compound	method	nearest-neighbour C_ads–Si_surf distance [Å]	nearest-neighbour C_ads–Co_surf distance [Å]	nearest-neighbour N_ads–Si_surf distance [Å]	nearest-neighbour N_ads–Co_surf distance [Å]	length of the longest C-C bond within the adsorbed species [Å]	d_max(C-N) within the adsorbate [Å]
CH₃CH(CH₃)NC(C)NCH(CH₃)CH₃ on the mixed cobalt/silicon-terminated CoSi₂ (110) surface	rev-vdW-DF2	1.84	1.90	1.89	2.08	1.53	1.52